formula; symmetry; functional; result
MgCd2As2; #142; DFT-r2SCAN; "ρ 5.29 g/cm^3; energy relative to the most stable decomposition products 2 meV per atom; energy of cohesion 2.30 eV atom⁻¹"
KPrCd2S4; #164; DFT-r2SCAN; "ρ 4.11 g/cm^3; energy relative to the most stable decomposition products 39 meV per atom"
La2O2Te; #139; DFT-r2SCAN; "ρ 6.47 g/cm^3; energy relative to the most stable decomposition products -219 meV per atom; energy of cohesion 6.46 eV atom⁻¹"
Sr2Te5Br2; Cmcm; rev-vdW-DF2; "ρ 5.64 g/cm^3; energy relative to the most stable decomposition products 51 meV per atom; density of states at the Fermi level 0.26 per eV per atom"
ZnRuO4; P2/c; DFT-r2SCAN; "ρ 6.01 g/cm^3; energy relative to the most stable decomposition products 45 meV per atom; energy of cohesion 4.31 eV atom⁻¹"
ordered NaMg0.5Zn0.5P; #33; DFT-r2SCAN; "ρ 2.90 g/cm^3; energy relative to the most stable decomposition products 59 meV per atom; energy of cohesion 2.62 eV atom⁻¹"
Ba4GaAl5MoO16; #119; DFT-PBEsol; "ρ 4.03 g/cm^3; energy relative to the most stable decomposition products 7 meV per atom"
ordered Rb0.5K0.5Au2; #216; DFT-r2SCAN; "ρ 10.86 g/cm^3; energy relative to the most stable decomposition products 52 meV per atom; energy of cohesion 2.81 eV atom⁻¹; density of states at the Fermi level 0.28 per eV per atom"
RbCu6As2; I4/mmm; DFT-r2SCAN; "ρ 6.59 g/cm^3; energy relative to the most stable decomposition products 65 meV per atom; energy of cohesion 3.42 eV atom⁻¹; density of states at the Fermi level 0.36 per eV per atom"
TiN2; #187; DFT-r2SCAN; "ρ 4.31 g/cm^3; energy relative to the most stable decomposition products 528 meV per atom; energy of cohesion 5.56 eV atom⁻¹; density of states at the Fermi level 0.32 per eV per atom"
Mg3GeTe; #160; r2SCAN+rVV10; "ρ 3.42 g/cm^3; energy relative to the most stable decomposition products 75 meV per atom; energy of cohesion 2.95 eV atom⁻¹"
LiTi4N5; #87; DFT-PBEsol; "ρ 4.92 g/cm^3; energy relative to the most stable decomposition products -2 meV per atom; density of states at the Fermi level 0.26 per eV per atom"